Crystal & System & Method & Remark & ¹¹⁵In quadrupolar coupling constant C_Q [MHz] & EFG tensor asymmetry \\
\hline
amorphous InGaZnO4 of low density (5.53 g/cm³) & In atom (with a share of the trapped electrons; neighbours O at 2.14, 2.23 and 2.25 Å; nearest metal Zn at 2.67 Å; 2.87 Å from the defect) at an O vacancy holding one H (charge -1; as H on metal; the missing O was bonded to 1 In, 1 Ga and 1 Zn; nearest metals Zn at 1.8 Å, In at 2.4 Å, Ga at 2.8 Å, In at 2.9 Å and Zn at 3.0 Å) & DFT-r2SCAN & such values missed their lab check, which had only other elements; a learned potential made the glass; metals trap two of the electrons, and in HSE06 such forms are almost never as stable as charge +1; includes a lasting rearrangement of the glass & -333 & 0.78 \\